Simulation summary

GGA-PBEsol predicts that In4AlP4Sb [R3m] has a volume per atom of 26.0 Å^3/atom.

BLYP gives Sc2HfIr2 [P-3m1] (under uniaxial strain of +1.5% in the [11-20] direction) a volume per atom of 20.6 Å^3/atom.

HSE06+D3(BJ) predicts that Ti3Sn2S5Se5 [P3m1] (at 6 GPa) has a volume per atom of 18.8 Å^3/atom.

GGA-PBEsol predicts that MoFe2GaN [P4/mmm] has a volume per atom of 11.5 Å^3/atom.